DFT results

With PET-MAD-S 1.6 (machine-learned potential), we obtain for a (110)-oriented surface of IrRhSiZn (space group F$\bar{4}$3m, #216) (d$_{slab}$ = 6.3 Å) a surface energy per unit area of 1.7 J/m2.

Calculations on a (110)-oriented surface of F$_{6}$FeFr$_{3}$ (space group Fm$\bar{3}$m, #225) (d$_{slab}$ = 6.8 Å) with r2SCAN+rVV10 yield a surface energy per unit area of 0.3 J/m2.

With EAM (force field), we obtain for a (11$\bar{2}$0)-oriented surface of Al$_{3}$Cu$_{2}$Ni$_{2}$ (space group R3m, #160) (d$_{slab}$ = 4.0 Å) a surface energy per unit area of 1.5 J/m2.

With PBEsol, we obtain for a (100)-oriented surface of Pt$_{3}$Ti (space group I4/mmm, #139) (d$_{slab}$ = 7.8 Å) a surface energy per unit area of 2.6 J/m2.

Calculations on a (11$\bar{2}$0)-oriented surface of N$_{2}$SbU$_{2}$ (space group P$\bar{3}$m1, #164) (d$_{slab}$ = 5.7 Å) with HSE06 (remark: doubtful: it includes the strain energy of another functional's geometry) yield a surface energy per unit area of 1.0 J/m2.

With PBEsol, we obtain for a (010)-oriented surface of AgPt$_{5}$ (space group Cmmm, #65) (d$_{slab}$ = 11.8 Å) a surface energy per unit area of 2.2 J/m2.

With HSE06, we obtain for the (110) surface of MgRhCuSn (space group F-43m) (4.4 Å film) (remark: doubtful: it includes the strain energy of another functional's geometry) a surface energy per unit area of 1.0 J/m2.

Calculations on a (100)-oriented surface of Ge$_{2}$La$_{3}$Ni$_{2}$ (space group Immm, #71) (d$_{slab}$ = 10.6 Å) with r2SCAN yield a surface energy per unit area of 1.1 J/m2.